First-principles data

## Ag3 Ga1 Te4 (#121)
HSE06 results
near-Fermi-level density of states (DOS, window half-width ≈ 0.2 eV): 0.584 states/eV per atom

## As3 Mo1 P1 Re1 (#8)
HSE06 results
near-Fermi-level density of states (DOS, window half-width ≈ 0.2 eV): 0.383 states/eV per atom

## Pd1 Ta1 (#129), uniaxially strained by -2% along [100]
WC results
near-Fermi-level density of states (DOS, window half-width ≈ 0.2 eV): 0.575 states/eV per atom
Fermi velocity averaged over the Fermi surface: 4.346 10⁵ m/s

## Hf2Pd3Au4 (C2/m)
r²SCAN-L results
near-Fermi-level density of states (DOS, window half-width ≈ 0.2 eV): 0.324 states/eV per atom

## TiSb3P (Pm)
LDA results
near-Fermi-level density of states (DOS, window half-width ≈ 0.2 eV): 0.651 states/eV per atom

## LaYFe2CSi2 (Cm)
HSE06 results
near-Fermi-level density of states (DOS, window half-width ≈ 0.2 eV): 0.256 states/eV per atom

## Au4 Co1 Ru4 (#139), (100) in-plane biaxial strain of -2.4%
optB88-vdW results
near-Fermi-level density of states (DOS, window half-width ≈ 0.2 eV): 1.200 states/eV per atom
electron spin polarization in an energy window around EF: -23.91 %
largest local spin magnetic moment μ_spin: 1.770 Bohr magnetons

## Zr5Ru4Co (P4/mmm), at 6 GPa
MS0 results
remark: doubtful
near-Fermi-level density of states (DOS, window half-width ≈ 0.2 eV): 0.381 states/eV per atom

## Nb2 Se6 Zr1 (#12)
rVV10 results
near-Fermi-level density of states (DOS, window half-width ≈ 0.2 eV): 0.596 states/eV per atom

## La5As4Sb (I4/mmm)
SCAN results
near-Fermi-level density of states (DOS, window half-width ≈ 0.2 eV): 0.055 states/eV per atom

## Bi1 In4 (#164)
r²SCAN results
remark: doubtful
near-Fermi-level density of states (DOS, window half-width ≈ 0.2 eV): 0.417 states/eV per atom

## Bi2 Nb1 Si2 Zr1 (#99), uniaxially strained by -2.4% along [001]
r²SCAN results
remark: doubtful
near-Fermi-level density of states (DOS, window half-width ≈ 0.2 eV): 0.316 states/eV per atom